First-principles data

| formula | symmetry | method | result |
|---|---|---|---|
| In2WO6 | P321 | r2SCAN | electron self-trapping energy 0.29 eV; depth of the self-trapped electron's level 0.89 eV |
| Ba2WO5 | Pnma | r2SCAN | electron self-trapping energy 0.44 eV; depth of the self-trapped electron's level 1.14 eV |
| Mg3MoO6 | R-3 | r2SCAN | electron self-trapping energy 0.70 eV; depth of the self-trapped electron's level 1.64 eV; self-trapping energy of an electron on a metal or metalloid 0.70 eV |
| BiSc3(BO3)4 | R32 | r2SCAN | electron self-trapping energy 1.18 eV; depth of the self-trapped electron's level 2.73 eV; self-trapping energy of an electron on a metal or metalloid 1.18 eV |